Crystal	Symmetry	Case	Method	Remark	Result
Sn$_{4}$Si$_{3}$C	P3m1	+2.25% biaxial strain in the (0001) plane	HSE06 hybrid DFT	without LO-TO splitting	ω$_{max}$(Γ) 549 1/cm
Na$_{3}$Mg$_{2}$BiO$_{6}$	C2/m	-	HSE06 hybrid DFT	-	calculated band gap E$_{g}$ 3.71 eV
SrYAgS$_{2}$Se	Cmcm	-	HSE06 hybrid DFT	-	mean atomic volume 24.4 Å³ per atom
Ag5H3F2	C2/m	-	rev-vdW-DF2	-	near-Fermi-level density of states (DOS, window half-width ≈ 0.2 eV) 0.101 states/eV per atom
HfPtPdZn	I$\bar{4}$m2	-	r2SCAN meta-GGA	without LO-TO splitting	ω$_{max}$(Γ) 185 1/cm
IrCuAl$_{4}$	P4/mcc	-	DFT (PBEsol)	-	bulk modulus B$_{0}$ 115 GPa
Gd$_{2}$Mn$_{2}$Si$_{5}$Ge	Amm2	-	PET-OMat-S (machine-learned potential)	-	lowest zone-centre optic mode frequency (negative when imaginary) 87.74 1/cm
Ca$_{3}$Mg$_{2}$Cu$_{2}$As$_{4}$	P$\bar{3}$m1	-	PET-OMat-S (machine-learned potential)	-	lowest zone-centre optic mode frequency (negative when imaginary) 58.99 1/cm; average lattice thermal conductivity at 300 K 3.500 W/m·K; lattice thermal conductivity perpendicular to the c axis at 300 K 4.139 W/m·K; c-axis component of the lattice thermal conductivity tensor at 300 K 2.222 W/m·K; lattice thermal conductivity (κ$_{xx}$ + κ$_{yy}$ + κ$_{zz}$)/3 at 300 K with one isotope per element 3.528 W/m·K
InAl5AsSb5	P3m1	-	PET-OMat-S+D3(BJ) (machine-learned potential)	-	elastic constant C$_{44}$ 24.20 GPa; Voigt-Reuss-Hill Poisson ratio ν$_{VRH}$ 0.281; Vickers hardness (empirical model) 4.163 GPa; longitudinal wave velocity of the polycrystalline aggregate 4.509 km s⁻¹; polycrystalline shear wave velocity 2.488 km s⁻¹; θ$_{D}$^el 268.7 K
Ga$_{5}$P$_{4}$Sb	R3m	-	mBEEF	doubtful: the gap is so narrow that the bands may be inverted	electron band mass 0.15 m_0
Sc$_{3}$RuAg$_{2}$	P4/mmm	+1% uniaxial strain along [001]	r2SCAN meta-GGA	-	lattice constant a 3.277 Å; length of lattice vector c 10.47 Å; ρ$_{calc}$ 6.673 g/cm3; average nearest-neighbor distance 2.865 Å; minimum distance from Ag to its nearest neighbors 2.958 Å; d$_{max}$ from Ag to its first coordination shell 3.677 Å
MgCdZn$_{2}$Te$_{4}$	I$\bar{4}$2m	-	r2SCAN meta-GGA	-	mean atomic volume 31.4 Å³ per atom
Au$_{4}$CuSn$_{3}$	Pmm2	-	r2SCAN meta-GGA	doubtful: two programs disagree under PBEsol	unit-cell edge length b 5.720 Å
MgBeZn$_{2}$Se$_{4}$	R3m	-	HSE06 hybrid DFT	-	calculated minimum vertical band gap 2.902 eV
Al$_{5}$As$_{3}$Sb$_{2}$	I$\bar{4}$m2	-	DFT-LDA	-	hole conductivity effective mass (directional harmonic mean) 0.206 m_0
Na$_{3}$Au$_{3}$H$_{4}$F$_{2}$	Cm	-	PET-MAD-S 1.6 (machine-learned potential)	-	mean atomic volume 14.9 Å³ per atom
NaZnAsO$_{4}$	I$\bar{4}$	-	HSE06 hybrid DFT	-	calculated band gap E$_{g}$ 4.98 eV
Ti$_{4}$WIr$_{3}$	I4/mmm	-	BLYP	doubtful: it includes the strain energy of another functional's geometry	formation enthalpy -0.74 eV per atom
KLi$_{2}$As	R$\bar{3}$m	-	vdW-DF2	-	elastic constant C$_{13}$ 0.41 GPa; elastic constant C$_{33}$ 31.70 GPa; elastic constant C$_{44}$ 5.08 GPa; Voigt-Reuss-Hill Poisson ratio ν$_{VRH}$ 0.219
HfSi$_{2}$GeS$_{8}$	Cmm2	-	HSE06 hybrid DFT	-	mean atomic volume 19.2 Å³ per atom
CaZn$_{5}$Te$_{6}$	P$\bar{3}$1m	-	DFT (PBEsol)	-	near-Fermi-level density of states (DOS, window half-width ≈ 0.4 eV) 0.335 states/eV per atom
NbCoP	P$\bar{6}$2m	-	DFT-LDA	-	calculated band gap E$_{g}$ 0.00 eV
Hf$_{4}$PdCu	P4/mmm	-	SevenNet-0 (machine-learned potential)	-	bulk modulus B$_{0}$ 130 GPa
VPd	Pmma	+1.5% uniaxial strain along [100]	AM05	-	near-Fermi-level density of states (DOS, window half-width ≈ 0.2 eV) 1.250 states/eV per atom; average band velocity magnitude at E$_{F}$ 2.715 10⁵ m/s; ΔE vs. the undeformed cell 2.718 meV/atom; uniaxial stress (+ tensile, − compressive) 4.276 GPa